Compound  Symmetry  Functional  Result
barium magnesium iridium oxide Ba3MgIr2O9  No. 164  DFT-r2SCAN  net spin moment 0.00 μB per atom
copper indium ruthenium oxide Cu2InRuO6  No. 15  r2SCAN+U  cell volume per atom 11.9 Å³/atom
La2YP2  P4/mbm  r2SCAN+rVV10  average interband contribution to Im(ε) in the 800–2500 nm range 17
HfRh6Sn intermetallic  No. 123  DFT-r2SCAN  shear modulus G 107 GPa; Young's modulus E 278 GPa; Poisson's ratio 0.30; crystallographic density Dx 12.6 g/cm³; bulk modulus −V(∂P/∂V) 231 GPa; universal elastic anisotropy (AU) 0.67